Calculated properties

Q: What does DFT-r2SCAN give for Al diffusion along the symmetrical [1-10] tilt boundary (Σ = 3, (111) boundary plane) in face-centred cubic Cu (remark: this method missed its lab check)?
A: The energy of the substitutional Al above the most stable state of Al there is 0.00 eV and the energy of the pair of substitutional Al and a vacancy on Cu sites above the most stable state of Al there is 1.12 eV.